Simulation summary

## one N atom replacing one O atom in a-InGaZnO<sub>4</sub>, at an O site originally bonded to Ga at 1.89 Å, Zn at 2.02 Å, In at 2.18 Å
r2SCAN results
remark: a learned potential made the glass; not checked against measurements, and a related check on crystals missed; one site in one model
O-vacancy filling reaction energy vs. ½N<sub>2</sub> (q<sub>empty</sub> = 0, q<sub>filled</sub> = -1, E<sub>F</sub> at CBM, favorable below zero): -0.43 eV
O-vacancy filling reaction energy vs. ½N<sub>2</sub> (q<sub>empty</sub> = +2, q<sub>filled</sub> = -1, E<sub>F</sub> at CBM, favorable below zero): 0.18 eV